[DD-r²SCANH] Sc2InGaN4 [#156]: calculated smallest direct gap = 2.649 eV